First-principles data

When a freestanding HfO2 membrane with (-101) faces and 8 cation layers, derived from the monoclinic P21/c polymorph (with 1 × (3 O → 2 N) substitution on each surface per 35 Å² cell) is calculated with r2SCAN+rVV10 (remark: not checked against measurements), the expansion (+) or contraction (−) of the 1–2 cation layer spacing relative to bulk (numbering starts at the outermost layer, both faces averaged) is -19.2 %, the expansion (+) or contraction (−) of the 2–3 cation layer spacing relative to bulk (numbering starts at the outermost layer, both faces averaged) is -2.7 %, the expansion (+) or contraction (−) of the 3–4 cation layer spacing relative to bulk (numbering starts at the outermost layer, both faces averaged) is 4.4 % and the expansion (+) or contraction (−) of the 4–5 cation layer spacing relative to bulk (numbering starts at the outermost layer, both faces averaged) is -0.3 %.
When a free-standing (112) slab of tetragonal (P42/nmc) ZrO2 with 4 cation layers (Miller indices referred to a 3.6 × 3.6 × 5.2 Å cell, clean surface) is calculated with r2SCAN+rVV10 (remark: this method missed its lab check; the film left that phase as it relaxed, and what it became depends on the search), the expansion (+) or contraction (−) of the 1–2 cation layer spacing relative to bulk (numbering starts at the outermost layer, both faces averaged) is -36.0 % and the expansion (+) or contraction (−) of the 2–3 cation layer spacing relative to bulk (numbering starts at the outermost layer, both faces averaged) is 42.0 %.
When a freestanding Hf0.5Zr0.5O2 membrane with (111) faces and 5 cation layers, derived from the monoclinic P21/c polymorph (alternating Hf/Zr planes, under +3% in-plane biaxial strain, no adsorbates) is calculated with r2SCAN+rVV10 (remark: this method missed its lab check), the expansion (+) or contraction (−) of the 1–2 cation layer spacing relative to bulk (numbering starts at the outermost layer, both faces averaged) is -0.4 % and the expansion (+) or contraction (−) of the 2–3 cation layer spacing relative to bulk (numbering starts at the outermost layer, both faces averaged) is 0.1 %.